Calculated properties

PET-MAD-S 1.6+D3(BJ) (machine-learned potential) run on Fr2 I6 In1 Tl1 (Fm3̄m, cubic) finished: V/N = 46.5 Å³/atom